Simulation summary

At the PBEsol level, Rb2LaReN4 (space group I-4) shows an average volume per atom of 21.0 Å³ per atom.
According to r2SCAN, Hf4CuNi3Ge8 (space group I-42m) has a mean density of states in a window of roughly ±0.4 eV centred on E_F of 0.552 states/eV per atom.